DFT results

Compound	Symmetry	Theory	Result
Ti2Ni2SnSb	R3m	r2SCAN meta-GGA	Ti-3d N(E_F) per eV per Ti atom 1.08; Ni-3d N(E_F) per eV per Ni atom 0.42; Sn-5s N(E_F) per eV per Sn atom 0.005; Sn-5p N(E_F) per eV per Sn atom 0.14; Sb-5s N(E_F) per eV per Sb atom 0.008; Sb-5p N(E_F) per eV per Sb atom 0.15
Y3As2P	Fddd	r2SCAN meta-GGA	DOS(E_F) 0.071 per eV per atom
Ac(CN2)F	Cmcm	r2SCAN meta-GGA	calculated direct gap E_g,dir with spin-orbit coupling included 3.65 eV
Sr3Ca3Au4	Amm2	r2SCAN meta-GGA	Re ε_r at 633 nm wavelength -10; optical dielectric constant (imaginary part, 633 nm) 9.8
HgNiOsO6	P312	r2SCAN+U	largest local spin moment inside an integration sphere 1.59 μB
C2H12F6N2Si	C2/c	r2SCAN meta-GGA	non-SOC r2SCAN band gap 7.79 eV
MgCr2S4	Fd-3m	r2SCAN meta-GGA	300 K effective density of valence-band states N_V 8.2e+20 cm^-3; energy offset ΔE to the next same-spin valence band 0.00 eV; energy separation between the spin-up and spin-down valence-band maxima 0.21 eV
Tl3ZrBr6	P21/c	r2SCAN+rVV10	Zr-projected spin moment magnitude from a calculation with spin-orbit coupling 0.58 μB; net spin magnetic moment including spin–orbit interaction 0.99 μB per formula unit
Sr2Pd6Sb	C2/m	r2SCAN meta-GGA	electronic density of states N(E_F) with SO coupling 0.50 per eV per atom
Ca3Pd5Al2	P4/mbm	r2SCAN meta-GGA	absorptive part of the interband relative permittivity at 3 eV 4.0; absorptive part of the interband relative permittivity at 5 eV 5.0
HfZr2Au	P4mm	r2SCAN meta-GGA	L* 83; a* (CIELAB colour) 0.00; CIELAB b* 8; C*_ab 8
CsLiZn2Cl6	C2/c	r2SCAN+rVV10	occupation n_5p per Cs atom 6.0; Cs 5p-band center vs. VBM (occupied states) -6.21 eV; occupation n_3d per Zn atom 10; Zn 3d-band center vs. VBM (occupied states) -5.11 eV; occupation n_3p per Cl atom 5.7; Cl 3p-band center vs. VBM (occupied states) -1.50 eV